Computed values

Within SOGGA, monoclinic SrCaHf₃O₈ (space group Cm) (remark: doubtful: it includes the strain energy of another functional's geometry) is found to have a Ca₂Hf₃O₈–Sr₂Hf₃O₈ mixing energy (C2/m endmembers as reference) of 4.154 meV per atom.